DFT results

Formula & System & Theory & Remark & Isotropic hyperfine parameter a for ²⁷Al [MHz] & ²⁷Al anisotropic hyperfine constant b (A∥ = a + 2b) [MHz] \\
\hline
AlN & Hf atom occupying an Al lattice site next to a Si atom occupying an Al lattice site, charge -1, spin 1/2, about Cs symmetry, nucleus: Al with 4 N at 1.88 to 1.90 Å, 5.29 Å from the atom with the most spin, mean of 2 alike & r2SCAN on HSE06 geometries & the isotropic part lacks core polarization & 12.6 & 0.77 \\
alpha-Al$_2$O$_3$ & Ga atom occupying an Al lattice site next to a Ga atom occupying an Al lattice site, charge +1, spin 1/2, about C1 symmetry, nucleus: Al with 6 O at 1.82 to 1.99 Å, 1.86 Å from the atom with the most spin & r2SCAN on HSE06 geometries & the isotropic part lacks core polarization & -21.3 & 0.58 \\